r2SCAN+D3(BJ) gives sodium metastannate (C2/c) a lowest optical-branch frequency at the BZ center (negative for an imaginary mode) of 114.9 cm⁻¹, an average ε∞ of 2.898 and a n∞ (orientational average) of 1.702.
HSE06 gives niobium subcarbide (P-3m1) (-1.2% uniaxial strain along [0001]) a lowest optical-branch frequency at the BZ center (negative for an imaginary mode) of 171.4 cm⁻¹.
PBEsol gives Ba4Pd4Te3Se (Imm2) (+2% biaxial strain in the (010) plane) a lowest optical-branch frequency at the BZ center (negative for an imaginary mode) of 50.69 cm⁻¹.
PBEsol predicts that In2Te (R-3m) (at 6 GPa) has a lowest optical-branch frequency at the BZ center (negative for an imaginary mode) of 57.44 cm⁻¹.
PET-MAD-S 1.6 (machine-learned potential) predicts that BeZn4S4Te (R3m) (-3.6% uniaxial strain along [11-20], other dimensions held) has a lowest optical-branch frequency at the BZ center (negative for an imaginary mode) of 36.17 cm⁻¹.
r2SCAN predicts that Ir6Zn3Al2Ga intermetallic (Immm) (+2.4% shear strain between [001] and [010]) has a lowest optical-branch frequency at the BZ center (negative for an imaginary mode) of 84.69 cm⁻¹.
r2SCAN predicts that the cesium zinc iodide CsZnI3 (Cmc2_1) (at 6 GPa) has a lowest optical-branch frequency at the BZ center (negative for an imaginary mode) of 18.90 cm⁻¹, an average ε∞ of 4.431 and a n∞ (orientational average) of 2.105.
PBEsol gives the strontium mercury copper arsenide SrHgCu2As2 (P-3m1) a lowest optical-branch frequency at the BZ center (negative for an imaginary mode) of 62.38 cm⁻¹.